First-principles data

DFT-r2SCAN run on monoclinic Na5Ca2Al(PO4)4 (No. 9) finished: crystal density = 2.85 g/cm^3, energy above the convex hull of competing phases = 2 meV atom⁻¹, cohesive energy = 5.32 eV atom⁻¹
DFT-r2SCAN run on orthorhombic TiGeO4 (No. 65) finished: crystal density = 5.17 g/cm^3, energy above the convex hull of competing phases = 15 meV atom⁻¹, cohesive energy = 5.88 eV atom⁻¹
DFT-r2SCAN run on orthorhombic Ga2SiO5 (No. 58) finished: crystal density = 4.42 g/cm^3, energy above the convex hull of competing phases = 19 meV atom⁻¹, cohesive energy = 5.49 eV atom⁻¹
DFT-r2SCAN run on monoclinic Rb2NaLu3F12 (No. 11) finished: crystal density = 4.89 g/cm^3, energy above the convex hull of competing phases = 99 meV atom⁻¹, cohesive energy = 5.31 eV atom⁻¹
DFT-r2SCAN run on orthorhombic SrAg2GeSe4 (No. 23) finished: crystal density = 5.57 g/cm^3, energy above the convex hull of competing phases = -8 meV atom⁻¹, cohesive energy = 3.49 eV atom⁻¹
r2SCAN+rVV10 run on tetragonal Th2O3Se (No. 129) finished: crystal density = 9.76 g/cm^3, energy above the convex hull of competing phases = 4 meV atom⁻¹, cohesive energy = 7.75 eV atom⁻¹
DFT-r2SCAN run on trigonal NaZrS2 (No. 164) finished: crystal density = 3.69 g/cm^3, energy above the convex hull of competing phases = 29 meV atom⁻¹, cohesive energy = 4.89 eV atom⁻¹, total DOS at the Fermi energy = 0.39 per eV per atom
r2SCAN+rVV10 run on tetragonal CdGa2Te4 (No. 121) finished: crystal density = 5.70 g/cm^3, cohesive energy = 2.91 eV atom⁻¹; vs measured: CdGa2Te4 (defect chalcopyrite, I-4): density = 5.77 g/cm³
optB86b-vdW run on TlBiS2 (P63/mmc) finished: crystal density = 7.36 g/cm^3
DFT-r2SCAN run on tetragonal BaTaMoP2 (No. 119) finished: crystal density = 7.37 g/cm^3, cohesive energy = 5.37 eV atom⁻¹, total DOS at the Fermi energy = 0.179 per eV per atom
DFT-r2SCAN run on triclinic HgReO4 (No. 2) finished: crystal density = 7.10 g/cm^3, energy above the convex hull of competing phases = -37 meV atom⁻¹, cohesive energy = 4.65 eV atom⁻¹; vs measured: HgReO4 (phase not stated): density = 7.23 g/cm³
r2SCAN+rVV10 run on rhombohedral ZnSnS3 (No. 160) finished: crystal density = 4.32 g/cm^3, energy above the convex hull of competing phases = 102 meV atom⁻¹, cohesive energy = 3.48 eV atom⁻¹
r2SCAN+rVV10 run on monoclinic SrZnAs2 (No. 11) finished: crystal density = 5.53 g/cm^3, energy above the convex hull of competing phases = 15 meV atom⁻¹, cohesive energy = 3.28 eV atom⁻¹, total DOS at the Fermi energy = 0.05 per eV per atom
r2SCAN+rVV10 run on orthorhombic GeTe (No. 36) finished: crystal density = 5.85 g/cm^3, energy above the convex hull of competing phases = 55 meV atom⁻¹, cohesive energy = 3.30 eV atom⁻¹; vs measured: GeTe (R3m): density = 6.14 g/cm³, cohesive energy = 589 kJ/mol (heats of formation)
DFT-r2SCAN run on tetragonal CaAlAcO4 (No. 107) finished: crystal density = 6.66 g/cm^3, energy above the convex hull of competing phases = 58 meV atom⁻¹
r2SCAN+rVV10 run on monoclinic BiNbO2Cl4 (No. 6) finished: crystal density = 4.23 g/cm^3, energy above the convex hull of competing phases = 248 meV atom⁻¹, cohesive energy = 4.16 eV atom⁻¹
r2SCAN+rVV10 run on tetragonal InBF4 (No. 141) finished: crystal density = 3.83 g/cm^3, energy above the convex hull of competing phases = -94 meV atom⁻¹, cohesive energy = 4.82 eV atom⁻¹
DFT-r2SCAN run on tetragonal Rh4AgIn24Sn4 (No. 83) finished: crystal density = 7.86 g/cm^3, energy above the convex hull of competing phases = 10 meV atom⁻¹, cohesive energy = 3.08 eV atom⁻¹, total DOS at the Fermi energy = 0.30 per eV per atom
r2SCAN+D3 run on tetradymite (Bi2Te2S) (No. 166) finished: crystal density = 7.34 g/cm^3, energy above the convex hull of competing phases = -9 meV atom⁻¹; vs measured: density = 7.3 g/cm³ (tetradymite)
r2SCAN+rVV10 run on defect chalcopyrite ZnGa2Se4 (No. 82) finished: crystal density = 5.21 g/cm^3, energy above the convex hull of competing phases = -28 meV atom⁻¹, cohesive energy = 3.41 eV atom⁻¹; vs measured: density = 5.21 g/cm³ (defect chalcopyrite, structure type marked uncertain)
DFT-PBEsol run on orthorhombic NaHoTi2O6 (No. 31) finished: crystal density = 5.84 g/cm^3
r2SCAN+rVV10 run on hexagonal LaI3 (No. 176) finished: crystal density = 5.48 g/cm^3, energy above the convex hull of competing phases = 16 meV atom⁻¹, cohesive energy = 3.90 eV atom⁻¹; vs measured: LaI3 (Cmcm): cohesive energy = 3.67 eV per atom (heats of formation); LaI3 (orthorhombic, Cmcm): density = 5.6 g/cm³ (298 K)
DFT-r2SCAN run on Li2Si3B2O10 (C2) finished: crystal density = 2.70 g/cm^3, energy above the convex hull of competing phases = 20 meV atom⁻¹, cohesive energy = 6.21 eV atom⁻¹
DFT-r2SCAN run on SnF2 (P42/mnm) finished: crystal density = 4.56 g/cm^3, cohesive energy = 3.88 eV atom⁻¹; vs measured: SnF2 (C2/c): cohesive energy = 3.81 eV per atom (heats of formation); SnF2 (monoclinic, C2/c): density = 4.78 g/cm³ (292 K)
DFT-r2SCAN run on tetragonal CsPd2H4 (No. 123) finished: crystal density = 4.59 g/cm^3, cohesive energy = 2.69 eV atom⁻¹, total DOS at the Fermi energy = 0.198 per eV per atom
DFT-r2SCAN run on trigonal Th2N2Se (No. 164) finished: crystal density = 9.32 g/cm^3, energy above the convex hull of competing phases = -305 meV atom⁻¹, cohesive energy = 7.00 eV atom⁻¹; vs measured: density = 9.43 g/cm³ (Ce2O2S type, X-ray density, X-ray diffraction)
DFT-r2SCAN run on rhombohedral Ti3InB4 (No. 166) finished: crystal density = 5.58 g/cm^3, cohesive energy = 6.04 eV atom⁻¹, total DOS at the Fermi energy = 0.284 per eV per atom
r2SCAN+rVV10 run on beta-TeI (C2/m) finished: crystal density = 5.39 g/cm^3, energy above the convex hull of competing phases = 7 meV atom⁻¹, cohesive energy = 2.06 eV atom⁻¹; vs measured: density = 5.56 g/cm³ (β, single crystal)
BEEF-vdW run on orthorhombic SrTeO3 (No. 40) finished: crystal density = 4.96 g/cm^3; vs measured: SrTeO3 (phase not stated): density = 4.82 g/cm³
r2SCAN+D4 run on orthorhombic CuZnSeBr (No. 59) finished: crystal density = 5.32 g/cm^3, energy above the convex hull of competing phases = 92 meV atom⁻¹
DFT-r2SCAN run on trigonal Sc3BCF (No. 164) finished: crystal density = 3.43 g/cm^3, cohesive energy = 5.93 eV atom⁻¹, total DOS at the Fermi energy = 0.336 per eV per atom
r2SCAN+rVV10 run on orthorhombic Sr2Pr5Pt7 (No. 62) finished: crystal density = 10.79 g/cm^3, energy above the convex hull of competing phases = 11 meV atom⁻¹, total DOS at the Fermi energy = 0.53 per eV per atom